{"formula": "BaWNF5", "sg": "Pna21", "xc": "HSE06 hybrid DFT", "magnetization M [μB per atom]": 0.0}
{"formula": "Dy3Fe2B10", "sg": "P2/m", "xc": "r2SCAN meta-GGA", "remark": "4f moments left out; the magnetic order is undecided", "magnetization M [μB per atom]": 0.0}
{"formula": "ScSbTe3", "sg": "Fddd", "case": "temperature: 600, bands: hse06, carriers: holes, doping: 19", "xc": "AMSET without the carriers' screening of phonons (r2SCAN's bands fitted to HSE06's, with spin-orbit coupling)", "AMSET thermopower at 600 K for 10¹⁹ cm⁻³ hole doping [μV K⁻¹]": 217, "maximum p-type power factor at 600 K from AMSET [μW/(cm K²)]": 6.6, "doping-optimised p-type AMSET power factor along the most favourable axis at 600 K [μW/(cm K²)]": 11.6, "p-type power factor anisotropy at 600 K (AMSET, best-axis peak over worst-axis value at the same doping)": 4.8, "dimensionless figure of merit at 600 K, optimized over hole concentration, for an assumed phonon thermal conductivity": 0.30}
{"formula": "Li5Si2B12", "sg": "P21/m", "xc": "r2SCAN meta-GGA", "theoretical density [g cm⁻³]": 1.83, "energy above the convex hull of competing phases [meV atom⁻¹]": 44, "E_coh per atom [eV/atom]": 5.03, "DOS at the Fermi level [per eV per atom]": 0.06}
{"formula": "Ni4VO4(PO4)F2", "sg": "P21/c", "xc": "r2SCAN+U", "calculated band-gap energy [eV]": 2.3}
{"formula": "Cu6GeAs", "sg": "Fm-3m", "xc": "DFT-LDA", "incompressibility [GPa]": 161}
{"formula": "Cs3CuSn4", "sg": "Pmmn", "xc": "HSE06 hybrid DFT", "calculated direct band gap [eV]": 1.38, "theoretical density [g cm⁻³]": 4.48}
{"formula": "YCuTe2", "sg": "P3m1", "xc": "HSE06 hybrid DFT", "volume [Å^3/atom]": 29}
{"formula": "Fe3Ni", "sg": "P4/mmm", "case": "(211) surface", "xc": "r2SCAN meta-GGA", "workfunction [eV]": 4.3}
{"formula": "LiFe2CrRh2O8", "sg": "P43212", "case": "(100) surface", "xc": "r2SCAN+U", "remark": "may be polar", "specific surface energy [J/m^2]": 1.6}
{"formula": "CaZr(AsO4)2", "sg": "I-4m2", "xc": "r2SCAN meta-GGA", "theoretical density [g cm⁻³]": 4.58, "energy above the convex hull of competing phases [meV atom⁻¹]": 9, "E_coh per atom [eV/atom]": 5.40}
{"formula": "Li2FeAuO4", "sg": "P2/m", "xc": "r2SCAN+U", "volume [Å^3/atom]": 11}
{"formula": "IrPt2", "sg": "P63/mmc", "xc": "r2SCAN meta-GGA", "theoretical density [g cm⁻³]": 21.58, "energy above the convex hull of competing phases [meV atom⁻¹]": 93, "E_coh per atom [eV/atom]": 6.07, "DOS at the Fermi level [per eV per atom]": 1.53}
{"formula": "NiRh2O4", "sg": "Imma", "xc": "r2SCAN+U", "rigidity modulus [GPa]": 51, "Young's modulus (Y) [GPa]": 142}
{"formula": "RbCu3O2", "sg": "P-3m1", "xc": "r2SCAN meta-GGA", "E_f [eV/atom]": -0.8}
{"formula": "Na4NiO3", "sg": "Cc", "case": "temperature: 300", "xc": "Boltzmann equation in r2SCAN+U", "remark": "without scattering by spins", "average lattice thermal conductivity at 300 K (r2SCAN+U) [W/mK]": 1.38, "κ_lat along the lowest-conductivity axis (T = 300 K, BTE, r²SCAN+U) [W/mK]": 1.24, "ratio of maximum to minimum directional lattice thermal conductivity at 300 K from the Boltzmann transport equation with r2SCAN+U": 1.20}
{"formula": "Be2(NH3)B2N2F4", "sg": "P1", "xc": "r2SCAN+rVV10", "magnetization M [μB per atom]": 0.0}
{"formula": "BiScO3", "sg": "R3c", "xc": "HSE06 hybrid DFT", "calculated direct band gap [eV]": 4.49, "theoretical density [g cm⁻³]": 7.19, "energy above the convex hull of competing phases [meV atom⁻¹]": 37}
{"formula": "Ca5Ta4O15", "sg": "P-3c1", "xc": "r2SCANh", "remark": "without LO-TO splitting", "highest-frequency Γ mode without LO–TO splitting [cm-1]": 945}
{"formula": "Cs2TlCuSiTe4", "sg": "P212121", "xc": "HSE06 hybrid DFT", "calculated direct band gap [eV]": 1.90, "calculated energy gap including spin-orbit interaction [eV]": 1.59, "theoretical density [g cm⁻³]": 5.06, "energy above the convex hull of competing phases [meV atom⁻¹]": 11}
{"formula": "BiCrMoO6", "sg": "Pna21", "case": "gap: own, wavelength: 589, thickness: 500", "xc": "r2SCAN+U", "calculated optical absorption edge minus bandgap [eV]": 0.19, "calculated Kane parameter E_p for the transition across the lowest direct bandgap [eV]": 0.04, "589 nm refractive index": 3.62, "Δn at 589 nm": 0.431}
{"formula": "YAgTe2", "sg": "P3m1", "xc": "r2SCAN+rVV10", "volume [Å^3/atom]": 31}
{"formula": "AgBi5Te2", "sg": "R-3m", "xc": "r2SCAN+rVV10", "rigidity modulus [GPa]": 18, "Young's modulus (Y) [GPa]": 46}
{"formula": "SrPd4Cu5Zn4", "sg": "I4/mcm", "xc": "r2SCAN meta-GGA", "phonon-limited resistivity at 300 K along the most conductive direction (r2SCAN) [μΩ·cm]": 6.99, "ratio of the largest to the smallest principal resistivity calculated with r2SCAN": 3.00, "ρ_ph(77 K) from Ziman's formula with r2SCAN [μΩ·cm]": 1.57, "temperature coefficient of the phonon-limited resistivity at 300 K in r2SCAN [% per K]": 0.355, "Drude relaxation time at 300 K (r2SCAN) [fs]": 22.1, "unscreened plasma frequency ω_p from the r²SCAN functional [eV]": 4.97}